First-principles data

## CrPd3 (I4/mmm), at 2.5 GPa
DFT (r2SCAN) results
change in volume: -1.462 %

## BaMgYTaO6 (F-43m), using the BaMgLaTaO6 cell parameters
DFT (PBEsol) results
computed smallest direct gap: 2.981 eV

## Ta2Mo5Co (Pmmm), on the lattice of W2Mo5Co
hybrid DFT (HSE06) results
net magnetic moment: 0.2 μB/atom

## Ba3SiI2 (Immm)
DFT (r2SCAN) results
density: 4.360 g/cm³
mean distance to the nearest neighbour: 3.376 Å
lattice constant a: 4.926 Å
lattice constant b: 6.919 Å
lattice constant c: 15.51 Å
mean distance from the I site to its 6 nearest neighbours: 3.662 Å

## TiNb6Ge (Amm2)
SCAN+rVV10 results
density of states within about 0.2 eV of the Fermi level: 1.032 states/eV per atom

## alpha-O (C2/m), at 4.5 GPa
PBEsol+SOC results
largest spin moment on one atom: 0.807 μB
largest orbital moment on one atom, in size: 0.001 μB

## RuTi3Al4 (P4/mmm)
MACE-MPA-0 (machine-learned potential) results
formation energy: -0.4 eV/atom

## ilmenite CdSnO3 (R-3)
HSE06@PBE results
computed smallest direct gap: 2.763 eV
lab value: band gap 3.07 eV (ilmenite)